First-principles data

Crystal & Space group & Method & Energy separation between the two highest valence bands [eV] \\
\hline
BaSnBr6 & C2/m & r²SCAN+rVV10 & 0.44 \\
Y2Sc4Te9 & P-3c1 & r²SCAN+rVV10 & 0.08 \\
AgTiO(AsO₄) & C2/c & DFT-r2SCAN & 0.11 \\
KMgAlBr₆ & P3̄1c & r²SCAN+rVV10 & 0.00 \\
GaSnSbO₆ & P3̄1c & DFT-r2SCAN & 0.00 \\
Rb2SnBr4 & Cmmm & r²SCAN+rVV10 & 1.31 \\
schafarzikite-type MgSb₂O₄ & - & DFT-r2SCAN & 0.00 \\
α-NdB₃O₆ & - & DFT-r2SCAN & 0.13 \\